DFT results

Within r²SCAN on r²SCAN+rVV10 geometries, intact adsorbed WF6 on surface-hydroxylated m-HfO2(-111) (2.3 OH_t and 2.3 OH_br per nm²) (surface coverage 0.76 nm⁻²) is found to have an adsorbate-induced VL shift vs. the surface before adsorption of 0.56 eV.
one In atom on free-standing pristine monolayer 1T-PtSe2 (where it lands) was studied in r²SCAN+rVV10 (remark: the spin state depends on the k-mesh), where its Hirshfeld spin moment of In equals 0.08 μ_B and its net spin magnetization equals 1 μ_B.
Within r²SCAN+rVV10, initially bare AlN(10-10), after adsorbing 6.5 HCl per nm² (0.93 nm² cell) (remark: from a provisional projection) is found to have a pre-modification mean ICOHP of the back bonds to Al that survive, at surface N that becomes bonded to 1 added H of -6.81 eV and an ICOHP_avg,after of retained N–Al back bonds for surface N coordinated by 1 added H of -5.55 eV.
the gas-phase oxidative addition Ru(C2H5)Cp(CO) + Si2H6 → Ru(C2H5)(SiH3)2Cp(CO) was studied in ωB97X-D3(BJ), where its ΔS‡(298 K, 1 bar) relative to separated reactants on the singlet surface equals -168.9 J/(mol K) and its ΔZPE‡ (singlet, relative to separated reactants) equals 8.2 kJ mol⁻¹.
Within r²SCAN+rVV10, antipolar orthorhombic Pbca Hf0.5Zr0.5O2 with a gadolinium cation fraction of 6.25% and a compensating oxygen-vacancy concentration of 1.56% of O sites (epitaxial constraint: polar phase (111), biaxial strain +1%, orientation of lowest energy for this phase, 1 SQS, Hf15Zr15Gd2O63) is found to have a Bader charge of Gd (average) of 2.20 e, a Bader charge of Hf (average) of 2.73 e, a Bader charge of Zr (average) of 2.69 e and a Bader charge of O (average) of -1.36 e.
Within RPBE//rev-vdW-DF2, SiH2I2* → SiH2I* + I* on Si-terminated CoSi2(111) with 16.1 Si/nm² preadsorbed (surface cell area 1.12 nm²) (remark: not checked against measurements) is found to have a reaction energy with each species adsorbed separately of -0.95 eV.
Within r²SCAN+rVV10, the reaction MoOF3* + H2 → MoHOF2* + HF on methylated a-SiO2 (SiOCH model, 2.8 Si-CH3/nm², 1.4 OH/nm²) after the reaction O-H* + MoOF4 → O-MoOF3* + HF (1.45 nm² supercell) (remark: not checked against measurements; one patch of a glass that a learned potential made; the reference surface relaxed to a lower form; the slab may have a lower form) is found to have an activation barrier relative to the adsorbed state of 1.52 eV, a transition-state energy relative to the separated reactants of 1.41 eV, a ΔEr for forming the adsorbed products from the non-interacting reactants of 0.63 eV, a reaction energy including product desorption, relative to the separated reactants of 1.30 eV and a by-product desorption energy of 0.67 eV.
tetragonal ZrO2:Ce (P42/nmc, Ce at 6.25% of cations) (epitaxial constraint: polar phase (001), biaxial strain -2%, orientation of lowest energy for this phase, 1 SQS, Zr30Ce2O64) was studied in HSE06 on r²SCAN+rVV10 geometries (remark: not checked against measurements), where its HOMO offset relative to the polar Pca2_1 film, with levels aligned at the anions equals -0.19 eV and its conduction-band offset relative to the polar Pca21 film (anion-aligned) equals 0.05 eV.
Within RPBE//rev-vdW-DF2, HCOOH* dissociation to CHOH* + O* on CO/Ru(0001) with 5.9 CO species/nm² (surface cell area 1.02 nm²) (remark: any barrier to entering the layer is left out) is found to have a transition-state energy relative to the gas-phase reactant of 1.25 eV.
Within optB88-vdW//rev-vdW-DF2, the surface reaction CH(a) → C(a) + H(a) on the Co(0001) facet (remark: not checked against measurements) is found to have a reaction energy with each species adsorbed separately of 0.33 eV.
Within CCSD(T)//ωB97X-D3(BJ), the gas-phase dissociative electron attachment e⁻ + SiCl3(NH2) → SiCl2(NH2)⁻ + Cl (remark: not checked against measurements) is found to have a 0 K thermochemical limit for the reaction of 2.51 eV.
ytterbium-doped HfO2 in the polar Pca2_1 phase, Yb on 18.8% of cation sites with compensating V_O on 4.69% of O sites (zero stress, one Hf26Yb6O61 special quasirandom structure (SQS)) was studied in r²SCAN+rVV10 (remark: not checked against measurements; the polar phase is strongly distorted; a more distorted form of the stress-free polar phase is lower), where its mean high-frequency relative permittivity equals 4.54.
Ga_Mo in free-standing monolayer 2H-MoS2 was studied in HSE06 (remark: the spin is unsure; such sites, shapes and spins missed their lab check), where its net magnetic moment from spin at q = +1 equals 2 μ_B, its net magnetic moment from spin at q = 0 equals 3 μ_B and its net magnetic moment from spin at q = -1 equals 2 μ_B.
gaseous Ta(NtBu) (name: (tert-butylimido)tantalum) was studied in ωB97X-D3(BJ), where its R_Ta–N equals 1.728 angstrom.
Within r²SCAN ΔSCF on r²SCAN+rVV10 geometries, a surface O atom (bonded to 2 Zr, and to Si of the adsorbate; 0.1 Å above the adsorbate-free surface's top heavy atom) beside reacted Si2H6 (split into SiH3 (on O) and SiH3 (on Zr)) on bare, unpassivated (-111) surface of the monoclinic polymorph of ZrO2 (surface coverage 0.75 nm⁻²) (remark: its lab check passed, but had no case like this; other products may be lower) is found to have an O 1s BE (vs. E_vac of the adsorbate-free surface, one-point calibration to experiment) of 536.00 eV, an O 1s binding energy shift relative to the substrate peak of 0.85 eV, an O 1s CLS in the initial-state approximation, relative to the substrate peak of 0.08 eV and an O 1s XPS shift due to final-state effects, measured from the substrate's own peak of 0.77 eV.
gaseous AuCl⁻ (doublet, anion of: gold monochloride) was studied in ωB97X-D3(BJ), where its Hirshfeld atomic charge of Au equals -0.43 e, its Hirshfeld atomic charge of Cl equals -0.57 e, its Hirshfeld spin on Au equals 0.85 and its Hirshfeld spin on Cl equals 0.15.
Within r2SCAN, Cl substituting for Si at the (114)[1-10] symmetric tilt grain boundary in C11b MoSi2 (substituting on the most open Si site, one solute atom per 0.81 nm²) (remark: not checked against measurements) is found to have an energy change on moving the solute from a substitutional site in bulk MoSi2 to the segregation site of -2.07 eV.
the gas-phase dissociative ionization e⁻ + HNEtMe → CH3NHCHCH3⁺ + H + 2 e⁻ (parent molecule: ethylmethylamine) was studied in ωB97M-V//ωB97X-D3(BJ), where its 0 K thermochemical limit for the reaction equals 9.10 eV.
Within ωB97M-V/SMD//B3LYP-D4, the first intermediate in the aqueous cleavage of the Ge-H bond of Ge(GeH3)2(OH)-H (a cluster model of germanium) by OH⁻ (3 further explicit waters, etchant at 1 mol/L, associative path; at this point: adduct) is found to have a WBI of the Ge–H bond to the leaving group of 0.93, an IAO net charge q(Ge) of the central atom of 0.58 e and a charge of the departing H atom in the intrinsic atomic orbital basis of -0.11 e.
Within a collision-limit estimate on CCSD(T)//PBE0-D3(BJ), the gas-phase reaction [Nb(NH2)5]2 → 2 Nb(NH2)5 (remark: not checked against measurements) is found to have an upper bound on log10(k∞/s⁻¹) at 200 °C of 6.4, an upper bound on log10(k∞/s⁻¹) at 300 °C of 9.1 and an upper bound on log10(k∞/s⁻¹) at 400 °C of 10.9.
A C atom (bonded to 2 H and 2 C; one of 2 alike) of intact adsorbed BuSH on clean Mo(110) (surface coverage 0.89 nm⁻²) was studied in r²SCAN on r²SCAN+rVV10 geometries (remark: at best metastable, as a reacted form is lower), where its net Bader charge of the carbon atom in the ground state equals 0.07 e and its spread of the C 1s initial-state shifts across like atoms (highest minus lowest) equals 0.33 eV.
Within r2SCAN, interstitial Al in cubic Y2O3 in Ia-3 (remark: this charge state isn't settled) is found to have a Bader charge of the Al atom in charge state 0 of 1.30 e and a Bader charge of the Al atom in charge state -1 of 0.24 e.
the second transition state in the aqueous cleavage of the Si-O bond of Si(CH3)(OH)2-OSiH3 (a cluster model of a low-k organosilicate) by H2PO4⁻ (3 further explicit waters, etchant at 1 mol/L, associative path; at this point: Si-O breaks and H transfer) was studied in B3LYP-D4/C-PCM, where its length of the Si–O bond to the leaving group equals 1.988 angstrom and its unsigned wavenumber of the imaginary mode equals 704 cm-1.
Within HSE06, F(C) in 3C-SiC (3C polytype, charge +2, spin 1/2, about C3v symmetry, nucleus: C with 4 Si at 1.87 to 1.89 Å, 3.57 Å from the atom with the most spin, mean of 3 alike) (remark: probably depends on the cell's size) is found to have a smallest-magnitude principal value of the ¹³C hyperfine tensor of 11.7 MHz, an A(¹³C) principal value (second largest in magnitude) of 11.9 MHz, a largest-magnitude principal component of the carbon-13 HFC tensor of 12.0 MHz and a core-polarization contribution to the ¹³C isotropic hyperfine coupling constant of 0.41 MHz.